Simulation summary

According to r²SCAN, NiAs-type SbTi (remark: without LO-TO splitting) has a highest-frequency Γ mode without LO–TO splitting of 243 cm^-1. According to r²SCAN, ScNiSn (space group P-62m) (remark: has imaginary modes; without LO-TO splitting) has a highest-frequency Γ mode without LO–TO splitting of 243 cm^-1.